First-principles data

Crystal  Case  Functional  Remark  Mean position of the minority-spin Mn d resonance in the conduction band with respect to the valence band top [eV]  E − E_V at the bottom of the minority-spin Mn d conduction-band level [eV]  top of the minority-spin Mn d level in the conduction band above the valence band edge [eV]  Minority-spin Mn d-level occupancy in the CB [%]  Mn weight of the minority-spin Mn d level in the CB [%]
2H-WSe2 (P63/mmc) with Mn on 4.17% of the W sites (6.7×10²⁰ cm⁻³)  bulk layered crystal, periodic array of neutral dopants, at the undoped r2SCAN+rVV10 lattice, site symmetry mm2, no spin-orbit coupling  r2SCAN on r2SCAN+rVV10 geometries  not checked against measurements; another form is close in energy, and other methods may prefer it; the valence band edge is ill-defined  1.79  1.34  2.06  0.0  41